Simulation summary

DFT-r2SCAN predicts that the (310) surface of intermetallic Ta2NbRh3 (No. 51) (remark: perhaps lowered by a distortion) has a surface energy of 2.5 J/m².

an optimally tuned hybrid (PBE-based) predicts that Zn2SiSe4 (No. 121) has a tuned share of exact exchange at short range of 34.0 % and a spread of the Wannier function that it's tuned on of 2.43 Å².

r2SCAN+rVV10 gives the (0001) surface of scandium rhenium oxide Sc6ReO12 (No. 148) a semilocal electron affinity of 4.09 eV and a semilocal ionisation energy of 4.66 eV.

r2SCAN+rVV10 gives the (111) surface of NbBrCl4 (No. 2) a surface energy of 0.1 J/m².

DFT-r2SCAN predicts that La6Rh3Au (Amm2) has a density of 8.28 g/cm³, an energy above competing phases of 66 meV/atom, a cohesive energy of 4.98 eV/atom and a states at Fermi level of 0.64 per eV per atom.

DFT-r2SCAN gives intermetallic Sc8OsCu2 (No. 12) a volume of 20 Å³ per atom.

In experiments on PbS (Fm-3m), the density is 7.5 g/cm³ (cubic) and the cohesive energy is 2.976 eV per atom (298.15 K, atomisation enthalpy at 298 K). r2SCAN+rVV10 gives galena (PbS) (Fm-3m) a density of 7.56 g/cm³, an energy above competing phases of -355 meV/atom and a cohesive energy of 3.74 eV/atom.

r2SCAN+rVV10 predicts that La5Te5S2 (C2/m) has a density of 5.81 g/cm³, an energy above competing phases of 41 meV/atom, a cohesive energy of 5.33 eV/atom and a states at Fermi level of 0.18 per eV per atom.